We ran r2SCAN on an O atom (bonded to 1 Ga and 2 Zn; to 1 In, 1 Ga and 2 Zn without the defect; 3.31 Å from the defect) at interstitial H (charge -1; as a hydroxyl; nearest metals In at 2.5 Å, In at 2.5 Å, In at 2.6 Å, Zn at 2.9 Å and Ga at 3.1 Å) in non-crystalline InGaZnO₄ (remark: such values missed their lab check; a learned potential made the glass; metals trap two of the electrons, and in HSE06 such forms are almost never as stable as charge +1; includes a lasting rearrangement of the glass) and found that its quadrupole coupling C_Q of ¹⁷O is -3.85 MHz and its field-gradient asymmetry η is 0.61.